Simulation summary

polar orthorhombic (Pca21) HfO<sub>2</sub> with Ba on 3.12% of the cation sites and compensating vacancies on 1.56% of the O sites, (111) film at +3% biaxial strain, one quasi-random Hf31BaO63 cell, uniform polarization reversal with the polar and spacer layers swapping roles by r2SCAN+rVV10 (remark: this method missed its lab check; real films switch at far lower fields) → homogeneous-switching coercive field from the path's steepest slope, forward 9.5 MV/cm, intrinsic coercive field from max. dE/dP along the path, backward switching 9.6 MV/cm
polar orthorhombic (Pca21) ZrO<sub>2</sub> with In on 12.5% of the cation sites and compensating vacancies on 3.12% of the O sites, stress-free, one quasi-random Zr28In4O62 cell, uniform polarization reversal through the tetragonal structure by DFT-PBEsol (remark: the same calculation in r2SCAN+rVV10 missed its lab check; real films switch at far lower fields) → homogeneous-switching coercive field from the path's steepest slope, forward 9.6 MV/cm, intrinsic coercive field from max. dE/dP along the path, backward switching 5.7 MV/cm
calcium- and silicon-codoped wurtzite AlN, with 8.33% and 8.33% of cation sites occupied, respectively, (0001) film at 0% biaxial strain, one quasi-random Al40Ca4Si4N48 cell, uniform polarization reversal through the layered hexagonal structure by DFT-PBEsol (remark: the same calculation in r2SCAN+rVV10 missed its lab check; real films switch at far lower fields) → homogeneous-switching coercive field from the path's steepest slope, forward 37.6 MV/cm, intrinsic coercive field from max. dE/dP along the path, backward switching 37.8 MV/cm
wurtzite GaN doped with 16.7% Y on the cation sites, (0001) film at +1% biaxial strain, one quasi-random Ga40Y8N48 cell, uniform polarization reversal through the layered hexagonal structure by DFT-PBEsol (remark: the same calculation in r2SCAN+rVV10 missed its lab check; real films switch at far lower fields) → homogeneous-switching coercive field from the path's steepest slope, forward 31.7 MV/cm, intrinsic coercive field from max. dE/dP along the path, backward switching 32.0 MV/cm
polar o-phase of HfO<sub>2</sub> (Pca2₁), (111) film at -1% biaxial strain, uniform polarization reversal through the tetragonal structure by DFT-PBEsol (remark: the same calculation in r2SCAN+rVV10 missed its lab check; real films switch at far lower fields) → homogeneous-switching coercive field from the path's steepest slope, forward 17.4 MV/cm, intrinsic coercive field from max. dE/dP along the path, backward switching 17.6 MV/cm
w-GaN with 18.8% Si and 6.25% compensating vacancies on the cation sublattice, stress-free, one quasi-random Ga36Si9N48 cell, uniform polarization reversal through the layered hexagonal structure by r2SCAN+rVV10 (remark: this method missed its lab check; real films switch at far lower fields) → homogeneous-switching coercive field from the path's steepest slope, forward 41.5 MV/cm, intrinsic coercive field from max. dE/dP along the path, backward switching 44.4 MV/cm
wurtzite Al<sub>0.67</sub>Sc<sub>0.33</sub>N doped with 16.7% Gd on the cation sites, stress-free, one quasi-random Al24Sc16Gd8N48 cell, uniform polarization reversal through the layered hexagonal structure by DFT (r2SCAN) (remark: the same calculation in r2SCAN+rVV10 missed its lab check; real films switch at far lower fields) → homogeneous-switching coercive field from the path's steepest slope, forward 14.0 MV/cm, intrinsic coercive field from max. dE/dP along the path, backward switching 14.8 MV/cm
Gd,Ga-codoped polar orthorhombic (Pca2_1) Hf<sub>0.5</sub>Zr<sub>0.5</sub>O<sub>2</sub> with Gd on 6.25% and Ga on 6.25% of the cation sites and compensating vacancies on 3.12% of the O sites, stress-free, one quasi-random Hf14Zr14Gd2Ga2O62 cell, uniform polarization reversal with oxygen crossing the cation planes, through Pbcm by DFT (r2SCAN) (remark: the same calculation in r2SCAN+rVV10 missed its lab check; includes an atom's hop to another site; real films switch at far lower fields) → homogeneous-switching coercive field from the path's steepest slope, forward 21.5 MV/cm, intrinsic coercive field from max. dE/dP along the path, backward switching 16.2 MV/cm